First-principles data

According to r2SCAN meta-GGA, the strontium calcium gallium oxide SrCaGa<sub>4</sub>O<sub>8</sub> in Imm2 has a per-atom electron population of the occupied Ga(4s) states of 0.5, a gallium 4s band centre (filled states only, valence band top at zero) of -5.25 eV, a per-atom electron population of the occupied Ga(4p) states of 0.8, a gallium 4p band centre (filled states only, valence band top at zero) of -3.01 eV, a per-atom electron population of the occupied O(2p) states of 5.1 and an oxygen 2p band centre (filled states only, valence band top at zero) of -1.85 eV.
At the r2SCAN meta-GGA level, the manganese scandium selenide MnSc<sub>3</sub>Se<sub>6</sub> in R3 shows a per-atom electron population of the occupied Mn(3d) states of 5.3, a DOS-weighted average of E − E<sub>F</sub> over occupied Mn 3d states of -3.26 eV, a per-atom electron population of the occupied Sc(3d) states of 1.6, a per-atom electron population of the occupied Se(4p) states of 4.8 and a DOS-weighted average of E − E<sub>F</sub> over occupied Se 4p states of -2.42 eV.
At the r2SCAN+rVV10 level, cubic CsSrCl<sub>3</sub> shows a per-atom electron population of the occupied Cs(5p) states of 6.0, a cesium 5p band centre (filled states only, valence band top at zero) of -6.12 eV, a per-atom electron population of the occupied Cl(3p) states of 5.8 and a chlorine 3p band centre (filled states only, valence band top at zero) of -0.76 eV.
At the r2SCAN meta-GGA level, Ba2SrAu6 in P6/mmm shows a per-atom electron population of the occupied Ba(5p) states of 6.0, a DOS-weighted average of E − E<sub>F</sub> over occupied Ba 5p states of -13.91 eV, a per-atom electron population of the occupied Au(5d) states of 9.8 and a DOS-weighted average of E − E<sub>F</sub> over occupied Au 5d states of -4.42 eV.
At the r2SCAN meta-GGA level, BaIn(AsO<sub>4</sub>)<sub>2</sub> in C2/m shows a per-atom electron population of the occupied Ba(5p) states of 5.9, a DOS-weighted average of E − E<sub>F</sub> over occupied Ba 5p states of -9.84 eV, a per-atom electron population of the occupied In(5s) states of 0.5, a DOS-weighted average of E − E<sub>F</sub> over occupied In 5s states of -5.40 eV, a per-atom electron population of the occupied In(5p) states of 0.7 and a DOS-weighted average of E − E<sub>F</sub> over occupied In 5p states of -3.76 eV.
According to r2SCAN+rVV10, the lanthanum ytterbium sulfide LaYb<sub>3</sub>S<sub>6</sub> in P2<sub>1</sub>/m has a per-atom electron population of the occupied La(5d) states of 1.8, a per-atom electron population of the occupied La(4f) states of 0.2, a DOS-weighted average of E − E<sub>F</sub> over occupied La 4f states of -1.56 eV, a per-atom electron population of the occupied Yb(5d) states of 1.9, a per-atom electron population of the occupied Yb(4f) states of 13.3 and a DOS-weighted average of E − E<sub>F</sub> over occupied Yb 4f states of -1.65 eV.
According to r2SCAN meta-GGA, the barium yttrium tungsten oxide Ba<sub>3</sub>Y<sub>2</sub>WO<sub>9</sub> in Immm has a per-atom electron population of the occupied Ba(5p) states of 5.9, a barium 5p band centre (filled states only, valence band top at zero) of -11.58 eV, a per-atom electron population of the occupied Y(4d) states of 1.3, an yttrium 4d band centre (filled states only, valence band top at zero) of -2.63 eV, a per-atom electron population of the occupied W(5d) states of 3.1 and a tungsten 5d band centre (filled states only, valence band top at zero) of -4.80 eV.
According to r2SCAN+rVV10, Nd(NH2SO3)3·2H2O in P-1 has a per-atom electron population of the occupied S(3p) states of 1.3, a sulfur 3p band centre (filled states only, valence band top at zero) of -6.25 eV, a per-atom electron population of the occupied O(2p) states of 4.9 and an oxygen 2p band centre (filled states only, valence band top at zero) of -2.76 eV.